formula & space group & system & method & remark & result & experimental value \\
\hline
rhombohedral Ca$_{2}$PtNi$_{3}$ & R-3m, No. 166 & titanium on the calcium site, 1/8 substitution & r2SCAN+SOC & doubtful: it includes the strain energy of another functional's geometry & substitution energy 0.4 eV & - \\
F6Na2Th & P321 & neutral fluorine monovacancy (V_{F}) (12-fold site), 27-atom simulation cell & TASK & - & net spin magnetic moment per cell 1 μB; maximum local spin moment 0.216 μB & - \\
BeZnTe2 & Pna21 & (010) surface, 8.2 Å film & HSE12 & - & theoretical lowest direct band-gap energy E$_{dir}$ 3.571 eV & - \\
trigonal Sc$_{3}$Ni$_{8}$In & P3m1, No. 156 & - & r2SCAN+rVV10 & - & heat of formation -0.4 eV per atom & - \\
rhombohedral CoRhF$_{6}$ (11-20) & R-3, No. 148 & film thickness 12.4 Å & HISS & doubtful: this k-mesh is coarse for a metal & ionization potential (IP) 10.0 eV & - \\
hexagonal ordered Ta$_{0.5}$Nb$_{0.5}$Co$_{2}$ & P-6m2, No. 187 & neutral missing cobalt atom (site 3 of 3), pure-element reservoirs, 36-atom supercell & DFT-PBEsol & - & formation energy 2.3 eV & - \\
rhombohedral Be$_{17}$Ta$_{2}$ & R-3m, No. 166 & - & SCAN & - & electronic DOS in a window of about ±0.4 eV centered on the Fermi energy 0.169 states/eV per atom & - \\
cubic NH$_{4}$At & P-43m, No. 215 & - & r2SCAN+D3(BJ) & - & hole effective mass (harmonic mean over directions) 0.753 m0 & - \\
AgSb2F12 & P-1 & - & DFT (LDA) & - & electronic DOS in a window of about ±0.4 eV centered on the Fermi energy 0.277 states/eV per atom & - \\
tetragonal Ti$_{5}$CN$_{4}$ (001) & I4/mmm, No. 139 & film thickness 10.6 Å & rMS-RPBEl & - & work function φ 2.4 eV & - \\
monoclinic Rb$_{2}$LaBiSe$_{4}$ & P2/m, No. 10 & zinc on the bismuth site, 1/4 substitution & DFT (LDA) & doubtful: it includes the strain energy of another functional's geometry & substitution energy 1.7 eV & - \\
trigonal ordered CaAuAs$_{0.5}$Sb$_{0.5}$ & P3m1, No. 156 & - & OFR2 & doubtful: it includes the strain energy of another functional's geometry & heat of formation -0.9 eV per atom & - \\
reidite (ZrSiO4) & I41/a & - & DD-r2SCANH & - & theoretical widest DOS gap near the Fermi level E$_{F}$ 7.075 eV; theoretical energy gap between occupied and unoccupied states 7.075 eV & ZrSiO4 (phase not stated): band gap 6.5 eV \\
tetragonal ZrPd$_{12}$Bi$_{3}$ & P4/mmm, No. 123 & neutral missing palladium atom (site 1 of 5), supercell of 32 atoms & DFT (r2SCAN) & - & electronic DOS in a window of about ±0.4 eV centered on the Fermi energy 0.519 states/eV per atom & - \\
monoclinic Ge$_{6}$TeSe$_{5}$ & Cm, No. 8 & - & DFT (r2SCAN) & - & volume 25 Å3/atom & - \\
hexagonal Sc$_{3}$PtZn$_{3}$Si$_{2}$ & P-62m, No. 189 & - & MACE-MPA-0 (machine-learned potential) & - & heat of formation -0.7 eV per atom & - \\